B1 GaAs / DFT (PBEsol) (remark: doubtful) / density of states within about 0.4 eV of the Fermi level 0.486 states/eV per atom
rutile-type WO₂, N_O, doped with 25% nitrogen / WC / density of states within about 0.4 eV of the Fermi level 0.428 states/eV per atom
cubic Ag₃AsO₄ [P4̄3n, no. 218] / DFT (r2SCAN) (remark: doubtful) / density of states within about 0.4 eV of the Fermi level 0.056 states/eV per atom
hexagonal Ti₆BSn₂ [P6̄2m, no. 189] / DFT (PBE) / density of states within about 0.4 eV of the Fermi level 0.822 states/eV per atom
hexagonal NbW₂Mo₃S₆Se₆ [P6̄2m, no. 189] / GFN1-xTB (tight binding) / density of states within about 0.4 eV of the Fermi level 0.294 states/eV per atom / shear modulus (Hill average) 24.06 GPa / Young's modulus (Hill average) 61.99 GPa / highest zone-centre vibration of the computed cell 397.3 cm⁻¹ / energy of mixing from WMoS2Se2 and NbMoS2Se2 in the P-6m2 structure 0.607 meV/atom
GeFe2O4 [I41/amd], Ga substituting for Ge, 1 in 4 / vdW-DF2 / density of states within about 0.4 eV of the Fermi level 0.435 states/eV per atom / spin polarisation near the Fermi level -98.17 % / net spin moment of the cell 33 μB / largest spin moment on one atom 3.613 μB
HfTiSe2Te2 [P3m1], neutral Se vacancy (next to 3 Hf), 24-atom cell / rev-vdW-DF2 / density of states within about 0.4 eV of the Fermi level 0.453 states/eV per atom
cubic HgReO₃ [Pm3̄m, no. 221] / DFT (PBE) / density of states within about 0.4 eV of the Fermi level 0.551 states/eV per atom
InPbTe2 [R-3m], Sb substituting for In, 1 in 7 / DFT (PBE) (remark: doubtful) / density of states within about 0.4 eV of the Fermi level 0.413 states/eV per atom
rhombohedral MnGa₄ [R3̄m, no. 166], Fe_Mn, 1-in-6 replacement / DFT (PBE) / density of states within about 0.4 eV of the Fermi level 0.421 states/eV per atom / spin polarisation near the Fermi level -11.20 % / net spin moment of the cell 0.156 μB / largest spin moment on one atom 1.385 μB
tetragonal TaSiAs [P4/nmm, no. 129], Ga_Si, 1-in-8 replacement / AM05 / density of states within about 0.4 eV of the Fermi level 0.239 states/eV per atom
orthorhombic ordered Zr₀.₅Ti₀.₅H [Pmmm, no. 47], neutral Tiᵢ, 32 atoms/cell / AM05 / density of states within about 0.4 eV of the Fermi level 0.637 states/eV per atom
hexagonal MnTaSe₂Te₂ [P6̄m2, no. 187], Mg_Mn, 1-in-4 replacement / rVV10 (remark: not the ground state) / density of states within about 0.4 eV of the Fermi level 0.637 states/eV per atom / spin polarisation near the Fermi level 7.62 % / net spin moment of the cell 6.766 μB / largest spin moment on one atom 2.488 μB
TiNbCN [P-1], neutral N-on-C antisite, 32-atom cell / DFT (PBEsol) / density of states within about 0.4 eV of the Fermi level 0.352 states/eV per atom
orthorhombic Co₄HfZrSi₄ [Cmmm, no. 65] / DFT (PBE) / density of states within about 0.4 eV of the Fermi level 0.547 states/eV per atom
hexagonal NbWTe₄ [P6̄m2, no. 187], neutral W_Te (next to 3 W), 24 atoms/cell / rev-vdW-DF2 / density of states within about 0.4 eV of the Fermi level 0.602 states/eV per atom
Ti2HfCN2 [P3m1], neutral B interstitial, 24-atom cell / revTPSS / density of states within about 0.4 eV of the Fermi level 0.336 states/eV per atom
trigonal SnPtSSe₃ [P3m1, no. 156], neutral Liᵢ, 24 atoms/cell / PBE+D3(BJ) / density of states within about 0.4 eV of the Fermi level 0.220 states/eV per atom
HfNb2CN2 [P-3m1] / DFT (PBEsol) / density of states within about 0.4 eV of the Fermi level 0.365 states/eV per atom
Ti2NbTaSi4 [Pmmm] / DFT (PBE) / density of states within about 0.4 eV of the Fermi level 0.560 states/eV per atom
Y3TlP4 [Pm-3m] / revTPSS / density of states within about 0.4 eV of the Fermi level 0.265 states/eV per atom
tetragonal Nb₅Se₄ [I4/m, no. 87] / DFT (PBEsol) / density of states within about 0.4 eV of the Fermi level 0.533 states/eV per atom
hexagonal HfRhGe [P6̄2m, no. 189] / DFT (r2SCAN) / density of states within about 0.4 eV of the Fermi level 0.531 states/eV per atom
hexagonal TaSiC₂ [P6₃mc, no. 186] / DFT (PBEsol) / density of states within about 0.4 eV of the Fermi level 0.341 states/eV per atom